crystal; system; functional; remark; result
thermal ALD process for MoSi2 with a MoO2Br2 dose, then a SiH3N(CH3)2 dose, on Mo/Si-terminated tetragonal MoSi2(110); doses: 10 Pa for 2 s then 100 Pa for 10 s, with 5 s purges; a mean-field microkinetic model on RPBE//rev-vdW-DF2 (worse than guessing on published processes); "this model missed its lab check; some by-products' volatility is assumed; no growth of MoSi2, with solid SiO2 favoured; that may be false, as this functional puts deposition too far uphill; not yet steady"; "net Mo growth per cycle at 200 °C 0.029 atoms/nm²; net Si growth per cycle at 200 °C 0.058 atoms/nm²"
thermal ALD, film: Mo5Si3, starting surface: Mo5Si3(110), Si-terminated, pulse sequence: MoF5, SiH3Cl; doses: 10 Pa for 2 s then 100 Pa for 10 s, with 5 s purges; a mean-field microkinetic model on optB88-vdW//rev-vdW-DF2 (worse than guessing on published processes); "this model missed its lab check; growth from the precursor alone may be false; some by-products' volatility is assumed; saturation is unsure, as dense layers rebuild the surface; no growth of Mo5Si3; that may be false, as this functional puts deposition too far uphill"; "net Mo growth per cycle at 100 °C 0.00 atoms/nm²; net Si growth per cycle at 100 °C 0.00 atoms/nm²"
thermal-mode ALD Mo on Mo(321) (precursor: MoCl5, co-reactant: B2H6); doses: 10 Pa for 2 s then 100 Pa for 10 s, with 5 s purges; a mean-field microkinetic model on RPBE//rev-vdW-DF2 (worse than guessing on published processes); "this model missed its lab check; every site acts as a step edge in the model; saturation is unsure, as dense layers rebuild the surface; no growth of Mo; that may be false, as this functional puts deposition too far uphill"; net Mo growth per cycle at 200 °C -0.073 atoms/nm²